Simulation summary

rev-vdW-DF2 gives Ga₄TeSe₃ (P3̄m1, trigonal) (P3̄m1-ordered, unlike-pair fraction 0%) an energy per atom referenced to the P3̄m1-ordered phase with 17% unlike pairs of -0.181 meV atom⁻¹.